In-Ga-Zn oxide (amorphous, 5:1:6 metal atomic ratio), Zn atom (bonded to 5 O; 3.56 Å from the defect) at interstitial H (charge +1; as a hydroxyl; nearest metals In at 2.5 Å, In at 2.7 Å, In at 2.7 Å, Zn at 2.8 Å and Zn at 3.0 Å) | LAK on r2SCAN geometries (remark: such values missed their lab check; a learned potential made the glass) | C_Q (e²qQ/h) of ⁶⁷Zn: 14.7 MHz
amorphous In-Zn-O with In:Zn = 1:3, Zn atom (bonded to 5 O; 2.73 Å from the defect) at an O vacancy holding two H (charge +2; as one H on metal and a hydroxyl; the missing O was bonded to 1 In and 3 Zn; nearest metals Zn at 1.9 Å, Zn at 1.9 Å, In at 2.4 Å, Zn at 2.5 Å and Zn at 3.0 Å) | DFT-r2SCAN (remark: such values missed their lab check; a learned potential made the glass) | C_Q (e²qQ/h) of ⁶⁷Zn: -28.2 MHz | asymmetry parameter of the nuclear quadrupole interaction: 0.72
amorphous Ga-Zn-O with Ga:Zn = 2:1, Zn atom (bonded to 4 O at 1.99 to 2.03 Å), quenched structure 2, no defects | HSE06 on r2SCAN geometries (remark: such values missed their lab check; a learned potential made the glass) | C_Q (e²qQ/h) of ⁶⁷Zn: 8.7 MHz
amorphous In-Ga-Zn oxide (In:Ga:Zn = 1:1:4), Zn atom (bonded to 4 O; to 5 O without the defect; 2.48 Å from the defect) at an O vacancy (charge +2; the missing O was bonded to 1 In and 3 Zn; nearest metals In at 1.6 Å, Zn at 2.5 Å, Zn at 2.5 Å, Zn at 2.7 Å and Ga at 3.0 Å) | LAK on r2SCAN geometries (remark: such values missed their lab check; a learned potential made the glass) | C_Q (e²qQ/h) of ⁶⁷Zn: 40.7 MHz
reduced-density amorphous InGaZnO4 (ρ = 5.53 g cm⁻³), Zn atom (bonded to 4 O; 3.60 Å from the defect) at an O vacancy holding two H (charge +2; as one H on metal and a hydroxyl; the missing O was bonded to 2 In and 2 Zn; nearest metals In at 1.9 Å, In at 2.1 Å, Zn at 2.4 Å, Zn at 3.1 Å and Ga at 3.6 Å) | HSE06 on r2SCAN geometries (remark: such values missed their lab check; a learned potential made the glass) | C_Q (e²qQ/h) of ⁶⁷Zn: 35.6 MHz
In-Ga-Zn oxide (amorphous, 1:1:2 metal atomic ratio), Zn atom (bonded to 4 O; to 5 O without the defect; 2.32 Å from the defect) at an O vacancy (charge +2; the missing O was bonded to 1 In and 3 Zn; nearest metals Zn at 2.0 Å, Zn at 2.0 Å, Zn at 2.3 Å, In at 2.4 Å and In at 3.3 Å) | DFT-r2SCAN (remark: such values missed their lab check; a learned potential made the glass; includes a lasting rearrangement of the glass; the sign means little, as η is near 1) | C_Q (e²qQ/h) of ⁶⁷Zn: -16.2 MHz | asymmetry parameter of the nuclear quadrupole interaction: 0.98
amorphous In-Zn-O with In:Zn = 1:2, Zn atom (bonded to 4 O; to 5 O without the defect; 3.51 Å from the defect) at an O vacancy holding one H (charge +1; as H on metal; the missing O was bonded to 2 In and 2 Zn; nearest metals Zn at 1.9 Å, In at 2.1 Å, In at 2.3 Å, Zn at 2.9 Å and Zn at 3.5 Å) | LAK on r2SCAN geometries (remark: such values missed their lab check; a learned potential made the glass) | C_Q (e²qQ/h) of ⁶⁷Zn: -18.0 MHz
amorphous In-Zn-O with In:Zn = 2:1, Zn atom (bonded to 4 O; 3.79 Å from the defect) at an O vacancy (charge +2; the missing O was bonded to 4 In; nearest metals In at 2.0 Å, In at 2.1 Å, In at 2.3 Å, In at 2.6 Å and In at 3.4 Å) | DFT-r2SCAN (remark: such values missed their lab check; a learned potential made the glass) | C_Q (e²qQ/h) of ⁶⁷Zn: 22.9 MHz | asymmetry parameter of the nuclear quadrupole interaction: 0.41
amorphous In-Zn oxide (In:Zn = 1:5), Zn atom (bonded to 5 O; 3.98 Å from the defect) at an O vacancy holding one H (charge +1; as H on metal; the missing O was bonded to 1 In and 4 Zn; nearest metals Zn at 1.8 Å, Zn at 2.2 Å, In at 2.2 Å, Zn at 2.6 Å and Zn at 2.7 Å) | HSE06 on r2SCAN geometries (remark: such values missed their lab check; a learned potential made the glass) | C_Q (e²qQ/h) of ⁶⁷Zn: 11.6 MHz
amorphous In-Ga-Zn oxide (In:Ga:Zn = 3:2:1), Zn atom (bonded to 4 O; 3.99 Å from the defect) at an O vacancy holding two H (charge 0; as two H on metals; the missing O was bonded to 2 In and 1 Zn; nearest metals In at 2.0 Å, Zn at 2.3 Å, In at 2.4 Å, Ga at 2.8 Å and Ga at 3.4 Å) | HSE06 on r2SCAN geometries (remark: such values missed their lab check; a learned potential made the glass) | C_Q (e²qQ/h) of ⁶⁷Zn: 25.9 MHz
amorphous In-Ga-Zn oxide (In:Ga:Zn = 4:2:3), Zn atom (bonded to 4 O at 1.92 to 2.18 Å), defect-free, quenched sample 1 | HSE06 on r2SCAN geometries (remark: such values missed their lab check; a learned potential made the glass) | C_Q (e²qQ/h) of ⁶⁷Zn: -25.3 MHz
In-Ga-Zn oxide (amorphous, 1:3:6 metal atomic ratio), Zn atom (bonded to 4 O; 3.60 Å from the defect) at an O vacancy (charge 0; the missing O was bonded to 2 Ga and 2 Zn; nearest metals Ga at 1.4 Å, Ga at 1.6 Å, Zn at 2.1 Å, Zn at 2.5 Å and Zn at 3.3 Å) | HSE06 on r2SCAN geometries (remark: such values missed their lab check; a learned potential made the glass) | C_Q (e²qQ/h) of ⁶⁷Zn: -14.5 MHz